First-principles data

splitting of Si3H8* into SiH3SiH2SiH2* and H* on the CoSi2(111) facet was studied in non-spin-polarized r²SCAN+rVV10//rev-vdW-DF2 (remark: the same calculation in rev-vdW-DF2 missed its lab check; these minima needn't be the lowest), where its ETS − E_min, with min the local minimum just before the transition state equals 0.224 eV and its reverse activation barrier from the local minimum immediately after the transition state equals 0.804 eV.
Within non-spin-polarized r²SCAN+rVV10//rev-vdW-DF2 in VASP, the reaction Al(C2H5)3Cl* → Al(C2H5)3* + Cl* on IrAl(110) (remark: the same calculation in rev-vdW-DF2 missed its lab check; these minima needn't be the lowest) is found to have an ETS − E_min, with min the local minimum just before the transition state of 0.184 eV and a reverse activation barrier from the local minimum immediately after the transition state of 0.018 eV.
Within non-spin-polarized r²SCAN+rVV10//rev-vdW-DF2, the reaction SiClI* → SiCl* + I* on MnP-type RhSi(011) (remark: the same calculation in rev-vdW-DF2 missed its lab check; these minima needn't be the lowest) is found to have an ETS − E_min, with min the local minimum just before the transition state of 0.361 eV and a reverse activation barrier from the local minimum immediately after the transition state of 0.390 eV.
the reaction cyclo[C(CHCH2)CHCHCHCH]* + O* → cyclo[C(CHCH)CHCHCHCH]* + OH* on Ru(0001) was studied in non-spin-polarized r²SCAN+rVV10//rev-vdW-DF2 (remark: the same calculation in rev-vdW-DF2 missed its lab check; these minima needn't be the lowest), where its ETS − E_min, with min the local minimum just before the transition state equals 1.560 eV and its reverse activation barrier from the local minimum immediately after the transition state equals 0.996 eV.